We ran r²SCAN on rhombohedral Sn$_{5}$Ge$_{2}$Pb$_{3}$ (R3m) and found that its ΔH$_{f}$ is 0.17 eV per atom.
We ran mBEEF on tetragonal Pd$_{6}$NiAu (P4/mmm) (FM spin arrangement) (remark: doubtful: it includes the strain energy of another functional's geometry) and found that its ΔH$_{f}$ is -0.04 eV per atom.
We ran LDA on monoclinic Bi$_{2}$InSbTe$_{6}$ (Pm) (remark: doubtful: it includes the strain energy of another functional's geometry) and found that its ΔH$_{f}$ is -0.17 eV per atom.
We ran LDA on WTi2IrO8 (Cmm2) (remark: doubtful: it includes the strain energy of another functional's geometry) and found that its ΔH$_{f}$ is -2.75 eV per atom.